Computed values

Ni2Mo3O8 (space group P63mc) by vdW-DF-cx (remark: in its own antiferromagnetic order) -> net magnetic moment 0.0 μB per atom
Mo3Sb7 (space group Im-3m) by r2SCANh -> net magnetic moment 0.0 μB per atom
orthorhombic TiPd martensite by revTPSS -> net magnetic moment 0.0 μB per atom
inverse spinel magnesium ferrite (space group Imma, No. 74) by r2SCAN+U -> net magnetic moment 0.0 μB per atom [measured: MgFe2O4 (spinel, Fd-3m): saturation moment per atom = 0.157 μB (0 K)]
calcite-type nickelous carbonate by r2SCAN0 (remark: in its own antiferromagnetic order) -> net magnetic moment 0.0 μB per atom
hexagonal PbTaSe2 (space group P-6m2, No. 187) by r2SCAN+rVV10 -> net magnetic moment 0.0 μB per atom
cubic CeSn3 (space group Pm-3m, No. 221) by revPBE+D3 (remark: in its own antiferromagnetic order) -> net magnetic moment 0.0 μB per atom
pyrite-type manganese ditelluride by PBE0 (remark: in its own antiferromagnetic order) -> net magnetic moment 0.0 μB per atom
rhombohedral Bi2MnTe4 (manganese bismuth telluride) (space group R-3m, No. 166) by r2SCANh (remark: in its own antiferromagnetic order) -> net magnetic moment 0.0 μB per atom
CrOCl (space group Pmmn) by HSE06+D3 -> net magnetic moment 1.0 μB per atom
tetragonal caesium superoxide by LDA -> net magnetic moment 0.3 μB per atom
cubic FeCr2O4 (ferrous chromite) (space group Fd-3m, No. 227) by r2SCANh (remark: in its own antiferromagnetic order) -> net magnetic moment 0.0 μB per atom [measured: saturation moment per atom = 0.12 μB (spinel, 4.2 K, at 10 kOe)]